DFT results

Q: What does Boltzmann equation in the hybrid HSE06, with V's mass set to 27 give for VAlO3 (space group R-3) (temperature: 300, mass of: V, mass: 27.0)?
A: The mean frequency-normalised phonon broadening at 300 K from HSE06 Boltzmann transport with one element's atomic mass artificially changed is 0.84 %, the coherence fraction κC/κL at 300 K (HSE06 phonon BTE, one element's mass changed) is 2.18 %, the Γ_4ph/Γ_total of heat-carrying modes (300 K, BTE, HSE06, modified mass for one element) is 3.4 % and the median mean free path for heat conduction at 300 K from the phonon Boltzmann equation with HSE06 and a modified mass for one element is 38.1 nm.

Q: What does Boltzmann equation in the hybrid HSE06, with Ba's mass set to 9 give for Ba3Lu4O9 (space group R3) (temperature: 300, mass of: Ba, mass: 9.0)?
A: The mean frequency-normalised phonon broadening at 300 K from HSE06 Boltzmann transport with one element's atomic mass artificially changed is 14.07 %.